Formula, Space group, System, Theory, Remark, Result
amorphous In2O3, -, "O atom (bonded to 4 In at 2.08 to 2.59 Å), defect-free quenched configuration #3", HSE06 on r2SCAN geometries, such values missed their lab check; a learned potential made the glass, quadrupole coupling C_Q of ¹⁷O -3.44 MHz
isolated system of one neutral phosphorus atom and one neutral rubidium atom, -, "lowest state identified, atoms colliding head-on, vs. initial relative kinetic energy", scalar-relativistic PBE0, not checked against measurements, distance of closest approach (at 1000 eV) 0.520 Å; distance of closest approach (at 3000 eV) 0.3427 Å
wurtzite GaN with Ca on 16.7% of the cation sites and Ti on 16.7% of the cation sites, -, "(0001) film at -2% biaxial strain, one quasi-random Ga32Ca8Ti8N48 cell", r2SCAN+rVV10, -, density 5.162 g/cm³; effective polar phonon frequency (perpendicular to c) 525 cm-1; effective polar phonon frequency (along c) 474 cm-1
dissociation of adsorbed AlH(CH3)2F into adsorbed AlH(CH3)F and CH3 on the Al-terminated RuAl(100) surface, -, -, harmonic transition-state theory on rev-vdW-DF2, this method missed its lab check on barriers; an earlier saddle may be higher, "log10 of the forward rate constant in s⁻¹ (200 °C) 6.0; log10 of the forward rate constant in s⁻¹ (300 °C) 7.2; log10 of the forward rate constant in s⁻¹ (400 °C) 8.0; log10 of the backward rate constant in s⁻¹ (300 °C, per site at unit coverages) 6.3"
isolated system of one neutral silver atom and one neutral osmium atom, -, "lowest-energy electronic solution found, classical scattering integral over the repulsive part of the pair potential, Os impact on Ag at rest, energy as E_lab", scalar-relativistic r2SCAN, not checked against measurements, nuclear stopping cross section (at 276 eV) 663 eV Å²; nuclear stopping cross section (at 829 eV) 1310 eV Å²; nuclear stopping cross section (at 2764 eV) 2590 eV Å²; nuclear stopping cross section (at 8291 eV) 4420 eV Å²
gas-phase unimolecular decomposition of the CoCl2(NH3) cation to the CoCl2 cation and neutral NH3, -, -, ωB97M-V//ωB97X-D3(BJ), not checked against measurements, dissociation energy at 0 K 2.53 eV
an isolated pair of neutral Ca and Rh atoms, -, "lowest electronic state found, spin-unrestricted", scalar-relativistic r2SCAN, -, net number of unpaired spins (1.2 Å apart) 1; net number of unpaired spins (1.3 Å apart) 1; net number of unpaired spins (1.4 Å apart) 1; net number of unpaired spins (1.5 Å apart) 1; net number of unpaired spins (1.6 Å apart) 1; net number of unpaired spins (1.8 Å apart) 1
additional O atom in a-TiN, -, "in one simulation cell, at the energetically most favorable site, 1.91, 1.95 and 2.31 Å from neighboring Ti atoms", r2SCAN, "a most stable site has a host atom moved to another place, and a lower one may have been missed; a learned potential made the glass", vibrational frequency of O in the fixed host (lowest of three modes) 261 cm⁻¹; vibrational frequency of O in the fixed host (middle of three modes) 355 cm⁻¹; vibrational frequency of O in the fixed host (highest of three modes) 499 cm⁻¹
"trimethylsilylated α-cristobalite SiO2(101) (2.4 OSiMe3/nm², 2.4 OH/nm²)", -, "surface Si atom (bonded to O and 2 C, and to O of the adsorbate; 1.5 Å below the adsorbate-free surface's top heavy atom) beside reacted atomic O (turned into CH3O (with CH3 from the slab, on Si)), coverage 0.61 × 10¹⁴ cm⁻²", PBEsol ΔSCF on r2SCAN+rVV10 geometries, "its lab check passed, but had no case like this; one of several forms of this termination; other products may be lower", "core-level Si 2p3/2 binding energy (from the vacuum level of the adsorbate-free surface, calibrated to one measured line) 106.53 eV; core-level Si 2p3/2 binding-energy shift (relative to the substrate's own line) -1.05 eV"
a-Al2O3 slab with 7.2 surface OH per nm², -, "reaction [C5HF6O2]* + Mo(CO)6 → [C5HF6O2]Mo(CO)5* + CO at a full inhibitor layer of hexafluoroacetylacetone (enol) (bound by Hhfac + OH* → C5HO2F6* + H2O; 2.7 per nm²), 1.11 nm² supercell, gas pressure 10 Pa", transition-state theory on rev-vdW-DF2//r2SCAN+rVV10, "not checked against measurements; from a constrained structure, not a true saddle; one patch of a glass that a learned potential made; the slab has a lower form; with estimated vibrations", Arrhenius activation energy of the reaction from the adsorbed state (250 °C) 1.93 eV; log10 of the rate constant of the reaction from the adsorbed state in s⁻¹ (250 °C) -6.3; log10 of the reverse rate constant in s⁻¹ (250 °C) 7.4; log10 of the reaction probability per collision (250 °C) -19.9
Ti2AlN, P63/mmc, W on Ti's site, r2SCAN, -, Bader charge of W -0.46 e; magnetic moment of W 0.0 μB; relaxation volume -2.0 Å³; shortest W-N distance 2.14 Å; shortest W-Al distance 2.75 Å
KTaO3 with the perovskite structure, -, "(001) thin film at a biaxial misfit strain of +1%, Amm2 symmetry, a ≤ b in pseudocubic notation", LDA, not checked against measurements, lattice constant a 3.997 Å; lattice constant b 3.997 Å; lattice constant c 3.943 Å; volume per formula unit 62.99 Å³; mean bond angle at the anions that join octahedra 177.6 degrees